{"formula": "non-crystalline Al2O3 on the (-201) plane of beta-phase Ga2O3", "case": "O vacancy (charge 0; 1.9 Å into the amorphous Al2O3 from the interface; nearest its centre are Al at 1.7 Å, Al at 1.7 Å and Al at 2.0 Å) in a stack", "xc": "PBEsol on HSE06 geometries", "remark": "atoms' shifts narrowly missed their lab check; one small model of the interface; the glass has partly ordered", "initial-state Al 2p binding-energy shift caused by the defect (one atom 1.7 Å from the defect's centre, the lower in value of 2 sorts there) [eV]": 0.05, "initial-state Al 2p binding-energy shift caused by the defect (one atom 1.7 Å from the defect's centre, the higher in value of 2 sorts there) [eV]": 0.24, "initial-state Al 2p binding-energy shift caused by the defect (one atom 2.0 Å from the defect's centre) [eV]": 0.17, "initial-state O 1s binding-energy shift caused by the defect (one atom 2.4 Å from the defect's centre) [eV]": 0.28, "initial-state O 1s binding-energy shift caused by the defect (one atom 2.6 Å from the defect's centre) [eV]": 0.14, "initial-state O 1s binding-energy shift caused by the defect (one atom 2.7 Å from the defect's centre) [eV]": 0.05}
{"formula": "amorphous InGaZnO4 with 6.9 OH per nm²", "case": "band of the antisymmetric Mo-O stretch of O bonded to Mo (one mode per cell) at the reacting site before the step O-MoO2Cl* + H2O → O-MoO2(OH)* + HCl (earlier: MoO2Cl2 binds at O-H and loses Cl as HCl), 1.2 nm² cell", "xc": "rev-vdW-DF2", "remark": "not checked against measurements; one small patch, and a learned potential made the glass", "infrared intensity (per cell, field normal to the surface) [km/mol]": 29}
{"formula": "[Fe(C2H4NO2)(H2O)4]⁺(aq) = [Fe(C2H4NO2)(OH)(H2O)3](aq) + H⁺(aq)", "case": "ligand, in any protonation state: glycinate", "xc": "LC-ωPBE-D3(BJ)/SMD//B3LYP-D4 with no outer waters and a literature proton hydration energy", "remark": "the same calculation in ωB97M-V/SMD missed its lab check; the method's mean absolute error on like measurements is 4.1 log units", "pKa at 25 °C": 11.9}
{"formula": "the reaction CH3OH* → CH3O* + H* on Ir(211) precovered with 1.6 hfac per nm²", "case": "1.82 nm² cell, hfac: hexafluoroacetylacetonate", "xc": "harmonic transition-state theory on RPBE//rev-vdW-DF2", "remark": "any barrier to entering the layer is left out", "log10 of the reaction probability per collision from the gas (300 °C, if the layer doesn't block it)": -2.7}
{"formula": "Y_W substitutional defect in amorphous W64B20N16", "case": "averaged over sites", "xc": "PBEsol on r²SCAN geometries", "remark": "not checked against measurements; a learned potential made the glass", "substitution energy (against bulk Y and bulk W) [eV]": 0.60}
{"formula": "the reaction Si(CH3)3(N(C(CH3)(NCH3))(CH3))* → Me-amd* + Si(CH3)3* on Co(0001)", "case": "Me-amd: N,N'-dimethylacetamidinate", "xc": "optB88-vdW//rev-vdW-DF2", "remark": "not checked against measurements", "reaction energy (each species adsorbed separately) [eV]": -0.54}
{"formula": "third transition state in the aqueous cleavage of the In-O bond of In(OH)2(H2O)-OGa(OH)2(H2O) (a cluster model of an oxide of In, Ga, Zn or Sn, such as IGZO or ITO) by oxalic acid", "case": "3 further explicit waters, etchant at 1 mol/L, a path on which the metal first binds the new group; at this point: In-O breaks", "xc": "B3LYP-D4/C-PCM", "In-O distance (bond to the leaving group) [Å]": 2.791}
{"formula": "a 2-atom Re cluster on hydroxylated α-Al2O3(0001), with 15.3 bridging OH per nm²", "case": "lowest flat-lying form", "xc": "r²SCAN+rVV10", "remark": "may include a change of the surface itself; the flat form isn't level", "shortest Re-Re distance within the cluster [Å]": 2.11, "shortest distance to a surface O atom [Å]": 2.15, "net Bader charge on the cluster [e]": 0.04, "net Hirshfeld spin moment on the cluster [μB]": 0.1, "adhesion energy against the free cluster frozen in this shape (positive if bound) [eV]": 1.57}